Relaxed structures from a DFT study of W on Mg's site in MgZnSe2 (P-4m2)

They can include metastable forms and reference structures, such as a clean host or a free molecule. Learned potentials proposed many of the starting structures, and made any amorphous part.

A periodic cell (Mg11Se24WZn12, net moment 2 μB), relaxed in HSE06:
48
Lattice="-4.0806 -8.1612 -5.8158 4.0806 -8.1612 5.8158 -8.1612 4.0806 5.8158" pbc="T T T"
Zn -2.013 -10.185 -2.86
Zn -6.111 -6.125 -2.878
Se -2.031 -12.265 -1.521
Se -6.123 -8.159 -1.491
Se -2.02 -8.166 -1.461
Se -6.167 -4.085 -1.493
Se -2.05 -4.057 -1.507
Mg -4.067 -12.247 0.001
Mg -4.081 -8.17 0.027
Mg -8.251 -4.083 0.014
Mg -4.103 -4.076 0.007
Se -0.015 -10.264 1.485
Se -4.082 -10.222 1.536
Se -8.166 -6.119 1.531
Se -4.079 -6.118 1.529
Se -0.003 -6.072 1.483
Se -8.158 -2.037 1.522
Se -4.06 -2.03 1.525
Se 0.047 -1.914 1.523
Se 0.056 -14.368 1.578
Zn -6.135 -10.227 2.908
Zn -2.03 -10.225 2.91
Zn -6.123 -6.124 2.912
Zn -2.026 -6.119 2.897
Zn -6.114 -2.032 2.9
Zn -2.015 -2.02 2.913
Zn -10.152 -2.047 2.973
Se 2.008 -8.193 4.152
Se -6.256 -12.251 4.336
Se -6.114 -8.178 4.288
Se -1.996 -8.168 4.275
Se -6.12 -4.076 4.288
Se -2.014 -4.075 4.28
Se -6.129 0.015 4.284
Mg -8.15 -8.253 5.809
Mg -4.051 -8.188 5.777
Mg 0.042 -8.153 5.815
W 3.905 -8.111 5.773
Mg -8.133 -4.087 5.845
Mg -4.068 -4.08 5.781
Mg -4.1 0.02 5.811
Mg -8.159 0.098 5.809
Se -4.052 -6.137 7.275
Se 0.02 -6.118 7.344
Se -4.068 -2.039 7.298
Zn -6.101 -6.188 8.624
Zn -2.046 -6.109 8.71
Zn -6.112 -1.998 8.651

A periodic cell (Mg11Se24WZn12, net moment 4 μB), relaxed in HSE06:
48
Lattice="-4.0806 -8.1612 -5.8158 4.0806 -8.1612 5.8158 -8.1612 4.0806 5.8158" pbc="T T T"
Zn -6.122 -6.127 -2.879
Se -2.026 -12.266 -1.523
Se -6.121 -8.157 -1.493
Se -2.015 -8.159 -1.473
Se -6.15 -4.08 -1.494
Se -2.045 -4.059 -1.514
Mg -4.069 -12.247 0
Mg -4.077 -8.164 0.02
Mg -8.173 -8.142 -0.006
Mg -8.236 -4.078 -0.005
Mg -4.097 -4.078 0.007
Se -0.02 -10.26 1.482
Se -4.065 -10.211 1.525
Se -8.159 -6.112 1.525
Se -4.075 -6.12 1.531
Se -0.014 -6.063 1.476
Se -8.159 -2.042 1.52
Se -4.072 -2.039 1.529
Se 0.031 -14.368 1.591
Se 0.031 -1.94 1.578
Zn -6.118 -10.224 2.894
Zn -2.03 -10.212 2.924
Zn -6.119 -6.127 2.913
Zn -2.027 -6.126 2.91
Zn -6.118 -2.035 2.906
Zn -2.041 -2.014 2.92
Zn -10.155 -6.105 2.957
Zn -10.151 -2.048 2.959
Se 1.959 -8.172 4.102
Se -6.214 -12.245 4.304
Se -6.117 -8.185 4.286
Se -1.988 -8.164 4.304
Se -6.117 -4.08 4.293
Se -2.019 -4.077 4.284
Se -6.128 0.021 4.284
Mg -8.147 -8.255 5.816
Mg -4.056 -8.187 5.781
Mg 0.091 -8.162 5.831
W 3.819 -8.15 5.809
Mg -8.132 -4.083 5.844
Mg -4.064 -4.085 5.789
Mg -8.159 0.098 5.812
Se -4.055 -6.138 7.288
Se 0.023 -6.12 7.338
Se -4.059 -2.038 7.298
Zn -6.108 -6.195 8.617
Zn -6.113 -1.983 8.626
Zn -2.034 -6.104 8.702

A periodic cell (Mg11Se24WZn12, charge -1, net moment 3 μB), relaxed in HSE06:
48
Lattice="-4.0806 -8.1612 -5.8158 4.0806 -8.1612 5.8158 -8.1612 4.0806 5.8158" pbc="T T T"
Zn -6.157 -7.231 -3.775
Se -6.207 -4.165 -1.568
Se -2.016 -12.229 -1.499
Se -6.113 -8.194 -1.484
Se -1.99 -8.129 -1.452
Se -2.067 -4.032 -1.47
Mg -8.203 -4.028 -0.06
Mg -4.227 -4.042 -0.052
Mg -8.158 -8.091 -0.016
Mg -4.075 -8.145 0.017
Mg -0.011 -3.946 0.013
Mg -4.055 -12.224 0.058
Se -0.07 -10.227 1.497
Se -8.133 -6.064 1.524
Se -4.048 -6.082 1.51
Se -0.004 -6.034 1.494
Se -8.081 -2.022 1.534
Se -4.053 -2.04 1.536
Se 0.228 -14.268 1.57
Se -4.082 -10.174 1.561
Se 0.052 -1.906 1.587
Zn -2.025 -6.152 2.934
Zn -6.079 -6.094 2.898
Zn -6.065 -2.014 2.918
Zn -2.063 -10.265 3.038
Zn -6.124 -10.234 2.958
Zn -10.121 -6.065 2.96
Zn -2.034 -2.07 2.966
Zn -10.049 -2.007 2.978
Se 1.942 -8.177 4.034
Se -1.934 -8.161 4.329
Se -6.07 -8.135 4.286
Se -6.097 -4.062 4.319
Se -2.001 -4.115 4.319
Se -6.139 0.038 4.318
Se -6.358 -12.196 4.444
Mg -8.1 -8.204 5.816
Mg -4.004 -8.169 5.793
Mg -4.051 -4.062 5.821
Mg 0.175 -8.095 5.889
W 3.59 -8.063 5.929
Mg -8.114 -4.061 5.87
Se -4.089 -6.125 7.3
Se -4.045 -1.99 7.304
Se -0.151 -6.049 7.396
Zn -6.151 -6.237 8.583
Zn -6.094 -1.931 8.631
Zn -2.128 -6.02 8.813

A periodic cell (Mg11Se24WZn12, charge -2, net moment 4 μB), relaxed in HSE06:
48
Lattice="-4.0806 -8.1612 -5.8158 4.0806 -8.1612 5.8158 -8.1612 4.0806 5.8158" pbc="T T T"
Zn -6.144 -7.13 -3.758
Zn -2.06 -10.167 -2.92
Se -2.072 -12.245 -1.555
Se -6.116 -8.206 -1.495
Se -1.974 -8.175 -1.452
Se -6.2 -4.132 -1.543
Se -2.025 -4.026 -1.417
Mg -8.206 -4.028 -0.05
Mg -4.071 -12.228 0.044
Mg -8.152 -8.108 -0.014
Mg -4.071 -8.137 -0.007
Mg -4.203 -4.031 -0.045
W -0.451 -15.892 0.089
Mg 0.015 -3.942 0.071
Se -0.092 -10.331 1.417
Se -4.074 -10.164 1.542
Se -8.154 -6.073 1.524
Se -4.063 -6.087 1.513
Se -0.014 -6.077 1.472
Se -8.055 -2.024 1.548
Se -4.031 -2.015 1.526
Se 0.025 -1.855 1.492
Se 0.25 -14.13 1.801
Zn 1.94 -10.351 2.767
Zn -6.12 -10.232 2.942
Zn -2.018 -6.167 2.927
Zn -6.102 -6.108 2.904
Zn -1.975 -2.068 2.911
Zn -6.031 -2.002 2.92
Zn -2.028 -10.257 3
Zn -9.973 -2.005 3.056
Se 1.979 -8.26 4.019
Se -1.902 -8.167 4.337
Se -6.081 -8.149 4.29
Se -6.092 -4.063 4.316
Se -2.017 -4.112 4.297
Se -6.138 0.046 4.326
Se -6.35 -12.155 4.454
Mg -8.174 -8.418 5.754
Mg -3.994 -8.181 5.781
Mg -4.047 -4.079 5.831
Mg 0.277 -8.047 5.893
Mg -8.112 -4.122 5.88
Se -4.128 -6.152 7.298
Se -4.061 -2.004 7.308
Se -0.216 -6.024 7.413
Zn -6.117 -2.04 8.686
Zn -2.186 -5.991 8.829

A periodic cell (Mg11Se24WZn12, charge -4, net moment 2 μB), relaxed in HSE06 with forces of up to 0.14 eV/Å left:
48
Lattice="-4.0806 -8.1612 -5.8158 4.0806 -8.1612 5.8158 -8.1612 4.0806 5.8158" pbc="T T T"
Zn -2.047 -10.215 -2.875
Zn -6.408 -6.054 -2.707
Se -2.027 -4.068 -1.578
Se -1.998 -12.27 -1.526
Se -1.981 -8.153 -1.517
Se -6.148 -8.195 -1.432
Se -6.312 -3.973 -1.365
Mg -4.062 -4.022 -0.139
Mg -4.01 -8.215 0.001
Mg -0.091 -3.892 -0.016
Mg -3.984 -12.206 0.064
Mg -8.153 -8.114 0.119
Mg -8.59 -3.913 0.078
Se 0.057 -10.29 1.443
Se -4.019 -6.059 1.426
Se -0.014 -6.056 1.433
Se 0.095 -1.8 1.441
Se -4.097 -10.191 1.534
Se -8.128 -6.028 1.542
Se -3.948 -2.041 1.514
Se -7.933 -1.909 1.561
Se -0.338 -14.163 1.831
Zn -10.269 -3.019 1.978
Zn -2.029 -10.275 2.781
Zn 1.982 -6.17 2.911
Zn -2.01 -6.112 2.873
Zn -6.043 -5.993 2.86
Zn -5.969 -1.986 2.923
Zn -1.876 -2.002 2.86
Zn 2.01 -10.168 2.991
Zn -7.19 -10.236 3.872
Se -6.08 -12.534 4.031
Se -1.926 -8.176 4.226
Se -6.02 -7.958 4.224
Se -1.957 -4.07 4.296
Se -6.023 -4.008 4.323
Se 2.269 -8.124 4.35
Se -6.1 -0.037 4.398
Mg -4.024 -8.196 5.719
Mg 0.168 -8.205 5.732
W -7.738 -11.759 5.838
Mg -8.014 -8.519 5.783
Mg -8.119 -4.113 5.807
Mg -3.984 -4.056 5.865
Se -4.17 -6.167 7.244
Se -0.077 -6.21 7.264
Se -4.128 -2.024 7.35
Zn -2.154 -6.364 8.594

A periodic cell (Mg11Se24WZn12, charge -3, net moment 3 μB), relaxed in HSE06:
48
Lattice="-4.0806 -8.1612 -5.8158 4.0806 -8.1612 5.8158 -8.1612 4.0806 5.8158" pbc="T T T"
Zn -6.139 -7.123 -3.843
Zn -2.136 -10.074 -2.977
Se -2.166 -12.068 -1.605
Se -6.195 -4.11 -1.574
Se -6.157 -8.179 -1.54
Se -1.984 -8.162 -1.437
Se -2.029 -4.097 -1.415
Mg -0.107 -12.561 -0.115
Mg -8.193 -4.027 -0.074
Mg -4.209 -4.021 -0.06
Mg -4.114 -12.191 -0.011
Mg -8.169 -8.119 0.005
Mg -4.11 -8.11 -0.04
Mg 0.013 -8.136 0.15
Mg -0.014 -4.028 0.127
Se -0.084 -10.37 1.366
Se -0.039 -1.809 1.405
Se -4.048 -10.139 1.512
Se -8.183 -6.055 1.506
Se -4.122 -6.072 1.501
Se -8.063 -2.028 1.532
Se -4.069 -2.004 1.52
Se 0.042 -6.074 1.568
Se 0.269 -14.17 1.763
Zn 1.918 -10.461 2.753
Zn -1.998 -6.146 2.839
Zn -6.072 -10.22 2.902
Zn -6.14 -6.096 2.917
Zn -1.998 -2.062 2.891
Zn -6.054 -2.009 2.937
Zn -1.989 -10.235 2.957
Zn -9.984 -2.044 3.056
Se 1.88 -8.43 4.007
Se -1.951 -8.15 4.3
Se -6.111 -8.143 4.285
Se -6.141 -4.058 4.342
Se -2.09 -4.102 4.279
Se -6.161 0.041 4.341
Se -6.324 -12.169 4.417
Mg -4.022 -8.183 5.755
Mg 0.23 -8.056 5.842
W 3.611 -7.714 5.789
Mg -4.09 -4.077 5.861
Se -4.133 -6.176 7.296
Se -4.031 -2.004 7.326
Se -0.227 -6.009 7.359
Zn -2.176 -6.015 8.811
Zn -5.146 -2.066 9.585

A periodic cell (Mg11Se24WZn12), relaxed in HSE06:
48
Lattice="-4.0806 -8.1612 -5.8158 4.0806 -8.1612 5.8158 -8.1612 4.0806 5.8158" pbc="T T T"
Zn -2.045 -10.193 -2.914
Zn -6.111 -6.13 -2.905
Zn -2.044 -6.124 -2.91
Se -2.047 -12.236 -1.534
Se -6.116 -8.167 -1.519
Se -2.034 -8.161 -1.518
Se -6.135 -4.087 -1.522
Se -2.056 -4.081 -1.532
Mg -4.078 -8.172 0.002
Mg -8.18 -4.083 0.006
Mg -4.091 -4.087 -0.004
Se -0.003 -14.341 1.474
Se -4.082 -10.211 1.531
Se -0.004 -10.213 1.523
Se -8.163 -6.125 1.518
Se -4.078 -6.127 1.519
Se 0.003 -6.106 1.517
Se -8.164 -2.04 1.52
Se -4.082 -2.049 1.519
Se -0.004 -1.974 1.473
Zn -6.135 -10.194 2.903
Zn -2.041 -10.205 2.911
Zn -6.121 -6.122 2.905
Zn -2.037 -6.121 2.904
Zn -6.121 -2.042 2.903
Zn -2.04 -2.035 2.903
Se -6.192 -12.237 4.324
Se -6.113 -8.159 4.295
Se -2.013 -8.161 4.292
Se 2.107 -8.158 4.325
Se -6.119 -4.081 4.293
Se -2.028 -4.079 4.284
Se -6.121 0.003 4.285
Mg -8.163 -8.167 5.796
Mg -4.064 -8.168 5.806
Mg 0.02 -8.163 5.831
Mg -8.156 -4.081 5.822
Mg -4.071 -4.082 5.805
Mg 0.004 -4.083 5.815
Mg -8.167 0.013 5.793
Mg -4.083 0.001 5.808
Se -4.081 -6.127 7.323
Se 0.003 -6.119 7.341
Se -4.083 -2.042 7.325
Zn -6.115 -6.118 8.713
Zn -2.046 -6.116 8.713
Zn -6.117 -2.037 8.715
W -4.08 -4.079 11.629

A periodic cell (Mg11Se24WZn12, net moment 4 μB), relaxed in HSE06 with forces of up to 0.11 eV/Å left:
48
Lattice="-4.0806 -8.1612 -5.8158 4.0806 -8.1612 5.8158 -8.1612 4.0806 5.8158" pbc="T T T"
Zn -2.058 -10.185 -2.893
Zn -6.091 -6.143 -2.904
Se -2.042 -12.267 -1.539
Se -6.131 -8.158 -1.492
Se -2.021 -8.163 -1.491
Se -6.145 -4.095 -1.518
Se -2.049 -4.066 -1.493
Mg -4.069 -12.25 -0.002
Mg -4.073 -8.15 -0.002
Mg 0.014 -8.168 0.025
Mg -8.222 -4.068 -0.008
Mg -4.104 -4.082 0.007
Mg -0.01 -4.004 0.018
Se -0.022 -10.261 1.48
Se -4.051 -10.197 1.494
Se -8.19 -6.105 1.52
Se -4.087 -6.12 1.528
Se 0 -6.091 1.508
Se -8.147 -2.031 1.511
Se -4.094 -2.042 1.528
Se 0.095 -14.355 1.574
Se -0.079 -1.964 1.586
Zn -6.111 -10.139 2.833
Zn -2.033 -10.213 2.915
Zn -6.137 -6.106 2.902
Zn -2.037 -6.133 2.906
Zn -6.127 -2.023 2.918
Zn -10.125 -2.037 2.967
Zn -2.104 -2.049 2.967
Se -6.156 -12.158 4.226
Se 2.061 -8.242 4.21
Se -6.114 -8.152 4.281
Se -1.995 -8.171 4.295
Se -6.126 -4.07 4.297
Se -2.039 -4.108 4.313
Se -6.141 0.038 4.294
Mg -8.156 -8.247 5.798
Mg -4.058 -8.171 5.784
Mg 0.069 -8.175 5.817
W 4.062 -8.163 5.791
Mg -4.085 -4.087 5.807
Mg -4.103 0.023 5.812
Se -4.072 -6.135 7.303
Se 0.029 -6.126 7.335
Se -4.087 -2.032 7.301
Zn -6.131 -6.192 8.648
Zn -2.043 -6.094 8.7
Zn -6.11 -2.06 8.699

A periodic cell (Mg11Se24WZn12, charge -1, net moment 5 μB), relaxed in HSE06:
48
Lattice="-4.0806 -8.1612 -5.8158 4.0806 -8.1612 5.8158 -8.1612 4.0806 5.8158" pbc="T T T"
Se -4.004 -6.073 -4.038
Zn -2.104 -10.183 -2.947
Zn -6.128 -6.103 -2.839
Se -2.085 -12.266 -1.607
Se -6.119 -8.169 -1.481
Se -2.016 -8.204 -1.468
Se -2.037 -4.049 -1.476
Se -6.174 -4.047 -1.447
Mg -4.052 -12.242 0.005
Mg -4.074 -8.165 0.028
Mg -8.17 -8.147 0.004
Mg -8.277 -4.069 0.006
Mg -4.098 -4.063 0.028
Mg 0.002 -3.957 0.028
Se -0.051 -10.381 1.373
Se -0.026 -6.094 1.433
Se -4.054 -10.209 1.542
Se -8.174 -6.111 1.53
Se -4.066 -6.119 1.545
Se -8.144 -2.036 1.541
Se -4.055 -2.016 1.537
Se -0.018 -1.861 1.45
Zn -6.116 -10.249 2.925
Zn -1.977 -10.207 2.91
Zn -1.995 -6.152 2.923
Zn -6.126 -6.133 2.916
Zn -6.098 -2.021 2.913
Zn -1.986 -2.022 2.889
Zn -10.093 -2.047 3.045
Se 1.957 -8.279 3.976
Se -6.091 -8.187 4.289
Se -1.893 -8.178 4.327
Se -6.109 -4.081 4.296
Se -2.007 -4.083 4.285
Se -6.13 0.026 4.302
Se -6.286 -12.218 4.368
Mg -8.207 -8.474 5.704
Mg -3.999 -8.204 5.756
W 3.68 -7.79 5.783
Mg -8.135 -4.145 5.847
Mg -4.052 -4.096 5.796
Mg 0.277 -8.112 5.862
Se -4.045 -6.169 7.269
Se -4.053 -2.044 7.296
Se 0.002 -6.082 7.389
Zn -6.163 -6.28 8.532
Zn -6.129 -2.057 8.635
Zn -2.068 -6.057 8.759

A periodic cell (Mg11Se24WZn12, charge +1, net moment 1 μB), relaxed in HSE06:
48
Lattice="-4.0806 -8.1612 -5.8158 4.0806 -8.1612 5.8158 -8.1612 4.0806 5.8158" pbc="T T T"
Zn -6.166 -6.146 -2.906
Se -2.048 -12.213 -1.533
Se -6.108 -8.175 -1.537
Se -2.032 -8.161 -1.518
Se -6.144 -4.102 -1.547
Se -2.065 -4.108 -1.544
Mg -4.089 -12.223 -0.009
Mg -4.079 -8.172 0.004
Mg -8.155 -4.088 0.016
Mg -4.106 -4.104 -0.014
Se -0.006 -14.361 1.46
Se -4.081 -10.209 1.537
Se 0.01 -10.216 1.529
Se -8.143 -6.132 1.505
Se -4.067 -6.13 1.513
Se 0.026 -6.103 1.524
Se -4.086 -2.054 1.492
Se -8.151 -2.035 1.498
Se 0.006 -1.966 1.458
Zn -2.035 -10.205 2.909
Zn -6.126 -10.145 2.89
Zn -10.146 -6.094 2.906
Zn -6.101 -6.114 2.899
Zn -2.029 -6.115 2.894
Zn -10.16 -2.067 2.896
Zn -6.116 -2.054 2.893
Zn -2.08 -2.035 2.895
Se -6.202 -12.238 4.321
Se -1.99 -8.158 4.276
Se 2.132 -8.158 4.319
Se -6.099 -8.147 4.299
Se -6.116 -4.08 4.285
Se -2.021 -4.067 4.262
Se -6.114 -0.011 4.283
Mg -4.038 -8.159 5.792
Mg 0.009 -8.157 5.84
Mg -8.152 -8.142 5.775
Mg -8.143 -4.08 5.82
Mg -4.064 -4.074 5.783
Mg -8.168 -0.019 5.762
Mg -4.07 -0.004 5.797
Se -4.076 -6.116 7.313
Se -0.019 -6.104 7.329
Se -4.065 -2.042 7.322
Zn -6.098 -6.169 8.694
Zn -2.061 -6.166 8.7
Zn -6.088 -1.981 8.696
W -4.075 -4.084 11.62

A periodic cell (Mg11Se24WZn12, charge +1, net moment 3 μB), relaxed in HSE06:
48
Lattice="-4.0806 -8.1612 -5.8158 4.0806 -8.1612 5.8158 -8.1612 4.0806 5.8158" pbc="T T T"
Zn -6.175 -6.142 -2.86
Se -2.037 -12.249 -1.524
Se -6.12 -8.169 -1.505
Se -2.016 -8.161 -1.487
Se -6.161 -4.086 -1.524
Se -2.051 -4.074 -1.528
Mg -4.085 -12.227 -0.009
Mg -4.073 -8.167 0.008
Mg -8.216 -4.083 -0.007
Mg -4.105 -4.099 -0.012
Se -4.07 -10.206 1.528
Se -0.001 -10.237 1.508
Se -8.157 -6.117 1.508
Se -4.074 -6.127 1.515
Se 0.01 -6.083 1.5
Se -8.162 -2.04 1.498
Se -4.074 -2.043 1.492
Se 0.013 -14.384 1.573
Se 0.018 -1.94 1.566
Zn -2.032 -10.202 2.91
Zn -6.131 -10.134 2.85
Zn -6.108 -6.115 2.9
Zn -2.032 -6.122 2.89
Zn -6.118 -2.049 2.888
Zn -2.097 -2.03 2.937
Zn -10.124 -6.099 2.958
Zn -10.128 -2.061 2.956
Se -6.229 -12.246 4.227
Se 2.15 -8.163 4.208
Se -6.112 -8.161 4.294
Se -1.976 -8.159 4.282
Se -6.119 -4.077 4.279
Se -2.027 -4.081 4.272
Se -6.127 0 4.276
Mg -8.152 -8.208 5.803
Mg -4.04 -8.175 5.775
Mg 0.065 -8.161 5.804
W 4.074 -8.162 5.805
Mg -8.129 -4.08 5.831
Mg -4.073 -4.078 5.779
Mg -8.162 0.047 5.794
Mg -4.09 0.013 5.799
Se -4.073 -6.133 7.279
Se 0.013 -6.118 7.318
Se -4.068 -2.032 7.29
Zn -6.096 -6.189 8.641
Zn -6.094 -1.972 8.645
Zn -2.057 -6.184 8.652

A periodic cell (Mg11Se24WZn12, charge +4), relaxed in DD-RSH-CAM:
48
Lattice="-4.0806 -8.1612 -5.8158 4.0806 -8.1612 5.8158 -8.1612 4.0806 5.8158" pbc="T T T"
Zn -6.393 -6.154 -2.739
Se -2.103 -12.203 -1.487
Se -6.074 -8.19 -1.504
Se -2.046 -8.175 -1.46
Se -6.169 -4.089 -1.52
Se -2.117 -4.139 -1.51
Mg -4.154 -12.165 0.008
Mg -4.154 -4.155 0.012
W -0.006 -0.007 0.006
Mg -4.071 -8.177 0.062
Mg -8.084 -4.08 0.116
Se -0.02 -14.465 1.402
Se -4.117 -2.069 1.438
Se 0.012 -1.887 1.382
Se -0.027 -10.225 1.524
Se -8.109 -6.167 1.48
Se -4.073 -6.144 1.522
Se 0.003 -6.099 1.507
Se -8.138 -1.982 1.459
Se -4.074 -10.208 1.568
Zn -6.123 -9.886 2.781
Zn -6.076 -6.085 2.92
Zn -2.048 -6.114 2.891
Zn -6.121 -2.077 2.889
Zn -2.043 -10.183 2.954
Zn -9.928 -6.082 3.037
Zn -9.942 -2.103 3.033
Zn -2.31 -2.038 3.01
Se -1.943 -8.135 4.288
Se -6.14 -4.068 4.3
Se -2.025 -4.071 4.26
Se -6.099 -0.046 4.328
Se -6.307 -12.236 4.443
Se 2.238 -8.174 4.412
Se -6.103 -8.101 4.371
Mg -8.185 -8.087 5.735
Mg -4.079 -4.071 5.731
Mg -8.188 -0.091 5.7
Mg -3.995 -8.119 5.756
Mg -8.123 -4.086 5.842
Mg -4.047 -0.037 5.804
Mg -0.046 -8.139 5.906
Se -4.079 -6.078 7.282
Se -0.046 -6.057 7.311
Se -4.052 -2.082 7.311
Zn -6.108 -6.43 8.514
Zn -6.094 -1.743 8.526
Zn -2.088 -6.389 8.589

A periodic cell (Mg11Se24WZn12, charge +3, net moment 1 μB), relaxed in DD-RSH-CAM:
48
Lattice="-4.0806 -8.1612 -5.8158 4.0806 -8.1612 5.8158 -8.1612 4.0806 5.8158" pbc="T T T"
Zn -6.299 -6.159 -2.82
Se -2.073 -12.2 -1.498
Se -6.087 -8.186 -1.514
Se -2.037 -8.171 -1.477
Se -6.163 -4.1 -1.538
Se -2.094 -4.138 -1.52
Mg -4.126 -12.182 -0.002
Mg -4.075 -8.177 0.04
Mg -4.137 -4.138 -0.005
Mg -8.111 -4.087 0.068
Se -0.008 -14.447 1.446
Se -4.105 -2.062 1.442
Se 0.009 -1.896 1.428
Se 0.001 -10.22 1.526
Se -8.115 -6.152 1.478
Se -4.065 -6.138 1.508
Se 0.025 -6.098 1.514
Se -8.136 -2.008 1.458
Se -4.081 -10.209 1.554
Zn -6.126 -10.003 2.846
Zn -2.038 -10.191 2.929
Zn -6.079 -6.094 2.91
Zn -2.037 -6.11 2.887
Zn -6.116 -2.069 2.888
Zn -2.212 -2.033 2.946
Zn -10.008 -6.083 2.974
Zn -10.026 -2.099 2.963
Se 2.219 -8.167 4.34
Se -6.093 -8.115 4.348
Se -1.952 -8.143 4.282
Se -6.127 -4.072 4.298
Se -2.019 -4.062 4.259
Se -6.102 -0.035 4.313
Se -6.285 -12.236 4.358
Mg -8.159 -8.099 5.749
Mg -4.069 -4.068 5.746
Mg -8.175 -0.074 5.717
Mg -4.001 -8.133 5.769
Mg -8.125 -4.08 5.832
Mg -4.056 -0.026 5.801
Mg -0.024 -8.143 5.879
Se -4.071 -6.091 7.283
Se -0.041 -6.072 7.309
Se -4.051 -2.066 7.309
Zn -6.089 -6.321 8.601
Zn -2.081 -6.287 8.648
Zn -6.078 -1.85 8.612
W -4.081 -4.086 11.623

A periodic cell (Mg11Se24WZn12, charge +2, net moment 2 μB), relaxed in DD-RSH-CAM with forces of up to 0.12 eV/Å left:
48
Lattice="-4.0806 -8.1612 -5.8158 4.0806 -8.1612 5.8158 -8.1612 4.0806 5.8158" pbc="T T T"
Zn -6.227 -6.153 -2.857
Se -2.071 -12.207 -1.506
Se -6.104 -8.177 -1.504
Se -2.043 -8.167 -1.479
Se -6.144 -4.1 -1.532
Se -2.08 -4.118 -1.521
Mg -4.113 -12.204 0.001
Mg -4.083 -8.178 0.035
Mg -8.124 -4.091 0.045
Mg -4.118 -4.12 -0.003
Se -0.011 -14.357 1.446
Se -0.001 -1.971 1.436
Se -4.089 -10.213 1.549
Se 0.001 -10.207 1.531
Se -8.137 -6.142 1.494
Se -4.073 -6.133 1.508
Se 0.019 -6.112 1.522
Se -4.1 -2.058 1.469
Se -8.149 -2.026 1.478
Zn -2.043 -10.193 2.928
Zn -6.14 -10.082 2.876
Zn -10.094 -6.084 2.941
Zn -6.096 -6.106 2.91
Zn -2.042 -6.116 2.896
Zn -10.098 -2.085 2.94
Zn -6.121 -2.064 2.9
Zn -2.15 -2.027 2.93
Se -6.107 -8.134 4.334
Se -1.991 -8.148 4.299
Se -6.128 -4.08 4.306
Se -2.024 -4.064 4.271
Se -6.113 -0.024 4.31
Se -6.209 -12.24 4.364
Se 2.125 -8.159 4.354
Mg -8.173 -0.06 5.75
W 4.075 -8.161 5.815
Mg -8.166 -8.104 5.767
Mg -4.038 -8.149 5.791
Mg -8.14 -4.082 5.83
Mg -4.072 -4.072 5.768
Mg -4.071 -0.013 5.807
Mg -0.029 -8.147 5.87
Se -4.077 -6.102 7.294
Se -0.034 -6.083 7.325
Se -4.067 -2.055 7.309
Zn -6.094 -6.23 8.658
Zn -2.079 -6.222 8.684
Zn -6.088 -1.926 8.663

A periodic cell (Mg11Se24WZn12, net moment 2 μB), relaxed in DD-RSH-CAM with forces of up to 0.16 eV/Å left:
48
Lattice="-4.0806 -8.1612 -5.8158 4.0806 -8.1612 5.8158 -8.1612 4.0806 5.8158" pbc="T T T"
Zn -2.008 -10.186 -2.858
Zn -6.113 -6.122 -2.875
Se -2.03 -12.266 -1.505
Se -6.123 -8.16 -1.478
Se -6.164 -4.083 -1.477
Se -2.05 -4.056 -1.489
Se -2.02 -8.166 -1.445
Mg -4.067 -12.248 0.002
Mg -4.082 -8.169 0.028
Mg -8.244 -4.083 0.014
Mg -4.103 -4.076 0.009
Se -0.019 -10.259 1.469
Se -4.08 -10.22 1.519
Se -8.164 -6.119 1.516
Se -4.079 -6.118 1.515
Se -0.006 -6.075 1.468
Se -8.155 -2.037 1.506
Se -4.06 -2.029 1.509
Se 0.048 -1.936 1.519
Se 0.061 -14.341 1.583
Zn -6.132 -10.226 2.905
Zn -2.031 -10.225 2.91
Zn -6.123 -6.124 2.912
Zn -2.027 -6.119 2.897
Zn -6.113 -2.032 2.9
Zn -2.017 -2.023 2.915
Zn -10.143 -2.045 2.979
Se 1.98 -8.199 4.148
Se -6.236 -12.253 4.341
Se -6.114 -8.178 4.302
Se -2.002 -8.168 4.287
Se -6.119 -4.076 4.302
Se -2.014 -4.077 4.296
Se -6.129 0.014 4.299
Mg -8.149 -8.244 5.811
Mg -4.052 -8.188 5.777
Mg 0.032 -8.154 5.811
W 3.898 -8.107 5.779
Mg -8.133 -4.087 5.844
Mg -4.068 -4.079 5.781
Mg -4.099 0.02 5.81
Mg -8.159 0.09 5.81
Se -4.051 -6.138 7.258
Se 0.021 -6.12 7.327
Se -4.068 -2.038 7.284
Zn -6.105 -6.195 8.617
Zn -6.116 -1.997 8.648
Zn -2.044 -6.112 8.707

A periodic cell (Mg11Se24WZn12, net moment 4 μB), relaxed in DD-RSH-CAM:
48
Lattice="-4.0806 -8.1612 -5.8158 4.0806 -8.1612 5.8158 -8.1612 4.0806 5.8158" pbc="T T T"
Zn -6.12 -6.126 -2.882
Se -2.026 -12.269 -1.51
Se -6.122 -8.156 -1.479
Se -2.015 -8.159 -1.46
Se -6.147 -4.081 -1.482
Se -2.042 -4.058 -1.498
Mg -4.068 -12.247 -0.001
Mg -4.076 -8.162 0.018
Mg -8.172 -8.143 -0.005
Mg -8.232 -4.078 -0.008
Mg -4.095 -4.078 0.007
Se -0.022 -10.257 1.467
Se -4.065 -10.209 1.505
Se -8.16 -6.111 1.51
Se -4.077 -6.119 1.517
Se -0.014 -6.066 1.464
Se -8.156 -2.042 1.505
Se -4.072 -2.039 1.514
Se 0.04 -14.352 1.583
Se 0.028 -1.955 1.572
Zn -6.115 -10.223 2.891
Zn -2.032 -10.213 2.921
Zn -6.12 -6.126 2.913
Zn -2.029 -6.124 2.909
Zn -6.117 -2.034 2.907
Zn -2.045 -2.017 2.924
Zn -10.154 -6.106 2.958
Zn -10.143 -2.047 2.962
Se 1.949 -8.178 4.118
Se -6.201 -12.242 4.31
Se -6.118 -8.185 4.298
Se -2 -8.165 4.312
Se -6.116 -4.079 4.307
Se -2.021 -4.079 4.302
Se -6.126 0.023 4.298
Mg -8.147 -8.247 5.815
Mg -4.06 -8.186 5.782
Mg 0.073 -8.164 5.823
W 3.826 -8.147 5.82
Mg -8.132 -4.082 5.842
Mg -4.066 -4.086 5.792
Mg -8.157 0.092 5.814
Se -4.055 -6.139 7.277
Se 0.025 -6.123 7.319
Se -4.06 -2.039 7.285
Zn -6.111 -6.195 8.617
Zn -6.115 -1.989 8.63
Zn -2.03 -6.101 8.703
